[rev-vdW-DF2] reaction Hf(MeCp)* → Hf* + (MeCp)* on Si-terminated HfSi(210) (axes b < c < a) (remark: a much lower path may exist): Hf-C distance in the transition state (breaking bond) = 3.35 Å, magnitude of the transition state's imaginary frequency (rigid slab) = 68 cm-1, net Bader charge on the adsorbate in the transition state = -0.05 e, zero-point correction to the forward barrier = -0.05 eV